Within r²SCAN, the (10-10) surface of trigonal In7Mg2 in P-31m (slab thickness = 10.3 Å) is found to have an avg. NN distance rNN of 3.042 Å, a separation of the film's two opposite outermost atomic planes of 8.518 Å and a min. internuclear distance of 2.960 Å.
The (101) surface of tetragonal ZnTi5Sb2 in I4/mcm (slab thickness = 4.6 Å) was studied in r²SCAN, where its avg. NN distance rNN equals 2.685 Å, its separation of the film's two opposite outermost atomic planes equals 3.404 Å and its min. internuclear distance equals 2.580 Å.
The (010) surface of orthorhombic VK2Cl3F in Immm (slab thickness = 4.9 Å) was studied in HSE (remark: not the ground state), where its avg. NN distance rNN equals 2.502 Å, its separation of the film's two opposite outermost atomic planes equals 3.385 Å and its min. internuclear distance equals 2.080 Å.
The (0001) surface of D019 Ir3W in P63/mmc (slab thickness = 4.4 Å) was studied in r²SCAN, where its avg. NN distance rNN equals 2.562 Å, its separation of the film's two opposite outermost atomic planes equals 2.107 Å and its min. internuclear distance equals 2.562 Å.